Calculations on Mg diffusion by exchange with a vacancy in cubic AuAl2 (purple gold) [No. 225] (occupying the Al lattice site, associated with a missing Al atom) with r²SCAN yield a Bader charge of Mg in the lowest-energy configuration of 1.59 e, a magnetic moment of Mg in the lowest-energy state of 0 Bohr magnetons, a relaxation volume Ω_rel of the lowest-energy state of 1.0 Å^3, a closest Mg-Au contact in the lowest-energy structure of 2.67 Å and a closest Mg-Al contact in the lowest-energy structure of 3.02 Å.